Crystal  Space group  System  Method  Remark  Result
the gas-phase ligand exchange NbHF4 + BH3 → NbH2F3 + BH2F  -  -  collision-limit rate theory on PW6B95-D3(BJ)//ωB97X-D3(BJ)  not checked against measurements; no saddle was found, and the real rate may be far lower  base-10 logarithm of an upper limit to the limiting high-pressure rate constant k∞ in cm³ molecule⁻¹ s⁻¹ at 100 °C -11.3; base-10 logarithm of an upper limit to the limiting high-pressure rate constant k∞ in cm³ molecule⁻¹ s⁻¹ at 200 °C -10.7; base-10 logarithm of an upper limit to the limiting high-pressure rate constant k∞ in cm³ molecule⁻¹ s⁻¹ at 300 °C -10.3; base-10 logarithm of an upper limit to the limiting high-pressure rate constant k∞ in cm³ molecule⁻¹ s⁻¹ at 400 °C -10.1
F interstitial at the coincidence-site interface between θ-CuAl2(001) (Al-terminated) and WC-type TaN(0001) (Ta-terminated)  -  1.08 nm² of interface per solute atom, surface cell ratio 3:15, relative rotation 15°, residual TaN strain 0.1% / -3.7%  RPBE  not checked against measurements; an idealized interface, with no sites tried inside the TaN  segregation energy of the most favorable segregation site, with respect to an interstitial site in bulk CuAl2 (negative for binding) -0.60 eV
amorphous InGaZnO4 capped with amorphous Al2O3  -  O atom (bonded to 4 Al at 1.85 to 1.98 Å; 4.0 Å from the defect's centre; 1.1 Å into the amorphous Al2O3 from the interface) at an O vacancy (charge +2; 5.1 Å into the amorphous Al2O3 from the interface) in a stack  HSE06 ΔSCF  atoms' shifts narrowly missed their lab check; one small model of the interface; includes a wider rearrangement of the stack; not converged with the cell's size  O 1s core-level shift with respect to the mean binding energy in the interior of a-Al2O3 without the defect 1.84 eV
O at the coincidence interface of Mo(110) with β-Si3N4(0001)  -  one solute atom per 1.05 nm², matched at 15:2 surface cells, rotated by 19.5°, Si3N4 strained by 3.6% and 1.5%  DFT (PBEsol)  the same calculation in r2SCAN missed its lab check; an idealized interface, with no sites tried inside the Si3N4; a lower structure may exist; the fracture surfaces are metastable; the parted face has a broken bond, near which the guest sits; includes a transfer of charge that parted faces wouldn't have  change in ideal work of separation per segregant atom, Rice-Wang thermodynamic model, segregant on the Si3N4 fracture surface (negative if embrittling) 1.00 eV
hydroxylated cubic bixbyite Y2O3(111) (initial bridging OH density 3.1 nm⁻²) at an adsorbed HCl coverage of 4.1 nm⁻²  -  removal of one surface atom as YCl3(g), periodic surface cell, 1.94 nm² in area  rev-vdW-DF2//r2SCAN+rVV10  not checked against measurements; a rebuilt layer, which a real surface needn't reach; an upper bound  minimum removal energy over the sites sampled, any ligands coming from the surface 6.64 eV
initially clean Cu(111) with 9.1 Cl atoms added per nm²  -  recoil ejection of Cu from the surface, Cu pushed directly away from the surface along its normal, 9 Cu-Cu and 3 Cu-Cl bonds holding it, 1.60 Å beneath the uppermost atom, 0.66 nm² cell at 0 K  r2SCAN molecular dynamics  not checked against measurements  outward kinetic energy of the emitted copper atom far from the surface, estimated for a recoil of 7.485 eV 0.49 eV; outward kinetic energy of the emitted copper atom far from the surface, estimated for a recoil of 8.385 eV 1.61 eV
In2O3 (Ia-3) with Se on 2.08% of the O sites (9.5×10²⁰ cm⁻³)  -  periodic array of neutral dopants, at the undoped r2SCAN lattice, no spin-orbit coupling  LAK on r2SCAN geometries  not checked against measurements  calculated ε̄ − EV of the second-lowest in-gap impurity band 0.72 eV; calculated bottom of the second-lowest impurity band in the gap above the valence band edge 0.70 eV; calculated top of the second-lowest impurity band in the band gap, measured from the valence band maximum 0.74 eV; occupation of the second in-gap impurity band counted up from the lowest 100 %; fraction of the second-lowest impurity band in the gap localized on Se 29 %; projection onto Se's neighbours of the second-lowest in-gap impurity band 7 %
palladium monosilicide  Pnma, #62  cleavage fracture on (100) planes, structure type: MnP, cell edges: b < a < c, plane spacing at cut: 0.83 Å, termination: Si (both sides)  DFT (r2SCAN)  -  traction at a rigid opening displacement of 0.15 Å 13.4 GPa; traction at a rigid opening displacement of 0.3 Å 21.1 GPa; traction at a rigid opening displacement of 0.45 Å 24.6 GPa; traction at a rigid opening displacement of 0.6 Å 25.4 GPa; traction at a rigid opening displacement of 0.8 Å 24.0 GPa; traction at a rigid opening displacement of 1.05 Å 20.0 GPa
pristine monoclinic HfO2(-111)  -  one impact of a neutral 5 eV H atom, perpendicular impact on a slab at 0 K, lateral offsets of 0.80 Å from O lying 1.2 Å below the uppermost host atom and 1.59 Å from Hf lying 1.2 Å below it, depth negative above that atom  r2SCAN molecular dynamics  the total energy wasn't well conserved; one trajectory, not a mean  projectile kinetic energy at 14.6 fs 3.14 eV; projectile kinetic energy at 17.1 fs 3.29 eV; projectile kinetic energy at 31.1 fs 0.42 eV; projectile kinetic energy at 46.7 fs 2.10 eV; projectile kinetic energy at 87.5 fs 1.31 eV; projectile kinetic energy at 152.1 fs 0.96 eV
H interstitial near the amorphous HfO2/amorphous Al2O3 interface  -  depth 1.1 Å in a-Al2O3 from interface 1, 1 O bonds at charge +1, 1 Al + 1 Hf bonds at charge -1, Fermi level at the a-HfO2 valence-band maximum, referenced to H2 molecules  DFT (r2SCAN)  one site in one model; its depth differs with its charge; not checked against measurements  ΔHf (q = +1) -2.08 eV
amorphous multicomponent oxide with In, Ga and Zn cations in a mole ratio of 3:2:1  -  In atom (neighbours O at 2.05, 2.15, 2.35 and 2.47 Å; H at 1.69 Å; nearest metal Ga at 3.12 Å; 1.69 Å from the defect) at an O vacancy holding one H (charge -1; as H on metal; the missing O was bonded to 2 In and 2 Ga; nearest metals Ga at 1.6 Å, Ga at 1.7 Å, In at 2.5 Å, In at 2.9 Å and In at 3.5 Å)  DFT (r2SCAN)  not checked against measurements; a learned potential made the glass; metals trap two of the electrons, and in HSE06 such forms are almost never as stable as charge +1; includes a lasting rearrangement of the glass; without the cell's charged background, about 0.2 eV higher per unit of positive charge; with the core hole its sign may differ  initial-state In 1s core-level shift (CLS) from the mean In binding energy in the defect-free film 0.10 eV; initial-state In 1s core-level binding energy shift relative to the same atom in the defect-free structure -0.03 eV
ZrCp(NMe2)3 adsorbed on Si(100)-(2×1), with one F on each dimer atom  -  associative (non-dissociative) adsorption at 0.85 nm⁻²  r2SCAN+rVV10  at best metastable, as a reacted form is lower in r2SCAN+rVV10  adsorbate net charge from Bader analysis 0.12 e; adsorption-induced vacuum level shift -1.61 eV
reaction Ni(PF3)4* → Ni(PF3)3* + PF3* on the Al/Ni termination of NiAl(110) precovered by Al(CH3) at 4.9 per nm²  -  slab area 1.64 × 10⁻¹⁴ cm² per cell  harmonic transition-state theory on RPBE//rev-vdW-DF2  any barrier to entering the layer is left out; only an estimate, as no saddle converged  log₁₀ of the reaction probability per gas-surface collision at 300 °C, without blocking by the layer -25.0
wurtzite aluminum nitride  P6_3mc, #186  Al vacancy next to a Ca substitutional on Al (V_Al–Ca_Al), total magnetization (μB): 1 for q = -1, 2 for q = -2, metastable minimum for q = -2  hybrid DFT (HSE06)  the pair isn't bound at some charges  generalised configuration coordinate offset ΔQ between the -1 and -2 charge states 2.14 amu^½ Å; maximum ionic displacement between the -1 and -2 charge states 0.24 angstrom
adsorbate-free wurtzite-structure ZnO(10-10)  -  ordered monolayer of the thiol C11H25NS (R-SH → RS* + H*, R = 11-aminoundecyl, H* on a surface anion), molecular coverage 3.98 nm⁻², 2 per periodic cell  r2SCAN+rVV10 on rev-vdW-DF2 geometries  not checked against measurements  grafting energy per molecule from the vapour onto the ungrafted surface (favourable when negative) -2.92 eV
6-cation-layer rutile (P42/mnm) SnO2(110) slab in vacuum  -  2x1 cell, bare film, Zn-doped at 1 Sn sites with 1 O vacancy, cell area 43 Å², dopants in the 2nd cation layer  one-shot HSE06 on r2SCAN+rVV10 orbitals and geometries  not checked against measurements; the k-mesh can miss a band edge  ionization energy of the surface near the dopants 8.56 eV; IP (far surface) 8.62 eV; electron affinity of the surface near the dopants 6.36 eV; E_vac − E_CBM at the far surface 6.43 eV; calculated band gap (counting any surface states) 2.20 eV
amorphous Ga-Zn oxide (Ga:Zn = 1:5)  -  Zn atom (bonded to 4 O; 2.88 Å from the defect) at interstitial H (charge -1; as a hydroxyl; nearest metals Zn at 2.3 Å, Zn at 2.3 Å, Zn at 2.4 Å, Zn at 2.6 Å and Zn at 2.9 Å)  HSE06 on r2SCAN geometries  such values missed their lab check; a learned potential made the glass; it may ionize in a larger cell; metals trap two of the electrons, and in HSE06 such forms are almost never as stable as charge +1; includes a lasting rearrangement of the glass  nuclear quadrupole coupling constant C_Q of ⁶⁷Zn -15.7 MHz
reaction Sc(Me-amd)Cp2* → Sc(cyclo[CCHCHCHCH])(Me-amd)(Cp)* + H* on Al/Sc-terminated Al3Sc(111) precovered with 2.5 CH3CH(CH2)CH3 per nm²  -  2.03 nm² cell, Me-amd: N,N'-dimethylacetamidinate  optB88-vdW//rev-vdW-DF2  the same calculation in rev-vdW-DF2 missed its lab check on clean surfaces' barriers  activation barrier relative to the adsorbed reactant 1.37 eV
formation of [Sn(C2O4)2]²⁻ from [Sn(C2O4)(H2O)2] and C2O4²⁻ with release of 2 H2O in aqueous solution  -  ligand, in any protonation state: oxalate  ωB97M-V/SMD//B3LYP-D4 with 12 explicit outer waters plus a DLPNO-CCSD(T) correction found without them  the same calculation in ωB97M-V/SMD missed its lab check; the method's mean absolute error on like measurements is 2.3 log units  log10 of the association constant at 25 °C 9.3
hydroxylated α-cristobalite SiO2(101) (single silanols, 4.9 OH/nm²)  -  reaction In-O-H* + SiH3(NiPr2) → In-O-SiH3* + HNiPr2 (next cycle's ligand exchange; following O-H* + InMe3 → O-InMe2* + CH4 and then O-InMe2* + H2O → O-InMe(OH)* + CH4 and then O-InMe(OH)* + H2O → O-In(OH)2* + CH4; the grafted In is bonded to one O and one OH of the surface), simulation box cross-sectional area: 1.63 nm2  rev-vdW-DF2//r2SCAN+rVV10  not checked against measurements; the starting surface has a lower form  ΔE_ads of the pre-reaction complex (negative when bound) -0.51 eV
a-In-Zn-O (cation ratio In:Zn = 2:1)  -  In atom (bonded to 6 O at 2.11 to 2.40 Å), no defects, quench #7  LAK on r2SCAN geometries  such values missed their lab check, which had only other elements; a learned potential made the glass  ¹¹⁵In C_Q -140 MHz
single Ti adatom on uncoated TaC(100)  -  -  r2SCAN+rVV10  functionals disagree on its spin  shortest interatomic distance to C at the equilibrium adsorption site (lowest in energy) 1.93 angstrom; height h at the preferred adsorption site, above the top atom of the clean surface 1.89 angstrom; q_Bader at the most stable adsorption site 0.71 e; absolute value of the Hirshfeld-projected spin moment on the adatom, most stable site 1.18 Bohr magnetons
Cu2O  Pn-3m  Cl on O's site, net spin 1 μB at charge 0 and 0 μB at charge -1, in a metastable form at charge 0  HISS  it has rearranged away from the named sites; one charge is never the lowest (negative U); one vibration describes it poorly; from an extrapolated curve; such barriers missed their lab check, and real ones can be far lower  height of the crossing point above the initial-state minimum in the configuration coordinate diagram, hole capture at q = -1 0.66 eV
aqueous cleavage of the Si-Ge bond of SiH2-Ge on an edge of a ten-atom cage cut from silicon and capped with H, as on a (100) face, with Si elsewhere (a cluster model of SiGe) by HF2⁻  -  with 3 extra explicit water molecules and 1 M etchant, via an associative route  PBE0-D3(BJ)/SMD//B3LYP-D4  this method missed its lab check; the change with temperature is unreliable; rough, as its top isn't a saddle; ωB97M-V's barriers for Ge and SiGe are far above those from measured etch rates  decadic logarithm of the Eyring–Polanyi rate per bond in s⁻¹ at 80 °C with etchant at 1 mol dm⁻³ -0.7